First-principles data

Within r²SCAN+rVV10, the reaction [C5H7O2]* + MoO2Cl2 → Cl* + [C5H7O2]MoO2Cl* at a full inhibitor layer of acetylacetone (enol) (bound by Hacac → C5H7O2* + ½ H2; 2.7 per nm²) on clean (110) facet of W (simulation cell cross-section 1.48 nm²) (remark: an unconfirmed saddle) is found to have a Bader charge of the reacting W atom at the transition state of 0.25 e, a Bader charge of the reacting O atom at the transition state of -1.14 e, a Bader charge of the reacting Mo atom at the transition state of 2.40 e and a Bader charge of the reacting Cl atom at the transition state of -0.63 e.